Calculated properties

formula, space group, case, theory, DOS within ~0.4 eV of EF [states/eV per atom]
orthorhombic IrPt2Zn, Cmmm, "neutral Zn_Pt, 32-atom cell", PBEsol, 0.692